HN(CH3)2 on clean Pd(111), coverage 0.95 × 10¹⁴ cm⁻², molecular state by rev-vdW-DF2 => shortest bond from adsorbate N to surface Pd 2.17 Å